| Compound | Space group | Functional | Bulk modulus [GPa] |
|---|---|---|---|
| In$_{3}$Pd$_{12}$Hf | #123 | r²SCAN | 166 |
| LuBi2O4Br | P4/mmm | r²SCAN | 77 |
| Ir$_{6}$YCaB$_{4}$ | #47 | r²SCAN | 252 |
| RuMnBaO$_{6}$ | #149 | r²SCAN+U | 99 |
| SnCaBa$_{2}$Se$_{4}$ | #10 | r²SCAN+rVV10 | 47 |
| ZnCaSrP$_{2}$ | #36 | r²SCAN | 55 |
| Nb3In | Cmcm | r²SCAN | 157 |
| Ho2AlSi2 | Immm | r²SCAN | 96 |
| cubic Laves phase Pt$_{2}$Y | - | r²SCAN | 179 |
| InMg$_{23}$Ba$_{6}$ | #225 | r²SCAN | 26 |
| Pt$_{3}$Se$_{4}$ | #227 | r²SCAN | 118 |
| Al$_{3}$AgY | #107 | r²SCAN | 89 |
| ordered Hf$_{0.5}$Zr$_{0.5}$Se$_{3}$ | #6 | r²SCAN+rVV10 | 38 |
| rubidium chloroplatinate | Fm3̄m, #225 | r²SCAN+rVV10 | 19 |
| Mn2Pd3Cu | Pmmm | r²SCAN | 151 |
| Mg2Ag4Au3 | C2/m | r²SCAN | 106 |